Crystal, System, Method, Remark, Result
"fluorinated monoclinic ZrO2(-111), with 18.0 F per nm²", "recoil ejection of F from the surface, kick along the outward normal to the F atom, which has 1 F-Zr bond to the surface and is outermost, 1.33 nm² cell at 0 K, one trajectory after a recoil of 7.175 eV", r2SCAN molecular dynamics, -, restoring force on the fluorine atom at t = 6.56 fs 3.93 eV/Å; restoring force on the fluorine atom at t = 14.32 fs 3.04 eV/Å; restoring force on the fluorine atom at t = 22.14 fs 2.22 eV/Å; restoring force on the fluorine atom at t = 33.57 fs 1.37 eV/Å; restoring force on the fluorine atom at t = 47.31 fs 0.66 eV/Å; restoring force on the fluorine atom at t = 62.81 fs 0.24 eV/Å
"initially bare Ge(100), with buckled dimers (p(2×2)), then modified (added F: 7.8 per nm²)", "recoil ejection of F from the surface, kick along the outward normal to the F atom, which has 1 F-Ge bond to the surface and is outermost, 1.28 nm² cell at 0 K, one trajectory after a recoil of 5.425 eV", r2SCAN molecular dynamics, -, restoring force on the fluorine atom at t = 7.7 fs 3.80 eV/Å; restoring force on the fluorine atom at t = 17.56 fs 2.66 eV/Å; restoring force on the fluorine atom at t = 31.03 fs 1.14 eV/Å; restoring force on the fluorine atom at t = 45.42 fs 0.58 eV/Å; restoring force on the fluorine atom at t = 64.99 fs 0.28 eV/Å
"initially bare TiN(100), then modified (N replaced by 3 F: 1.4 per nm²)", "recoil ejection of F from the surface, kick along the outward normal to the F atom, which has 5 F-Ti bonds to the surface and lies 2.01 Å below the highest atom, 0.71 nm² cell at 0 K, one trajectory after a recoil of 9.946 eV", r2SCAN molecular dynamics, -, restoring force on the fluorine atom at t = 50.36 fs 1.00 eV/Å; restoring force on the fluorine atom at t = 60.09 fs 0.53 eV/Å; restoring force on the fluorine atom at t = 72.62 fs 0.27 eV/Å
"rearranged form of amorphous Al2O3 with OH, then modified (added HF: 0.9 per nm²)", "recoil ejection of F from the surface, kick along the outward normal to the F atom, which has 1 F-Al bond to the surface and lies 0.72 Å below the highest atom, 1.11 nm² cell at 0 K, one trajectory after a recoil of 8.697 eV", r2SCAN molecular dynamics, a learned potential made the glass, restoring force on the fluorine atom at t = 5.89 fs 3.59 eV/Å; restoring force on the fluorine atom at t = 12.51 fs 3.26 eV/Å; restoring force on the fluorine atom at t = 18.81 fs 2.61 eV/Å; restoring force on the fluorine atom at t = 27.42 fs 1.92 eV/Å; restoring force on the fluorine atom at t = 37.92 fs 1.09 eV/Å; restoring force on the fluorine atom at t = 48.42 fs 0.65 eV/Å